Computed values

monoclinic HfO2, substitutional tungsten impurity at the hafnium site complexed with a substitutional sulfur impurity at the oxygen site, charge -1, spin 3/2, on the O site with 3 Hf at a mean 2.08 Å, about C1 symmetry, nucleus: O with 3 Hf at 2.04 to 2.11 Å, 3.0 Å from the atom with the most spin by DD-PBE0 on HSE06 geometries → isotropic ¹⁷O hyperfine coupling a -7.00 MHz, axial ¹⁷O hyperfine coupling b (A∥ = a + 2b) -1.30 MHz, quadrupole coupling eQVzz/h of ¹⁷O 2.56 MHz, net spin on the atom (in its Voronoi cell) 0.040 electrons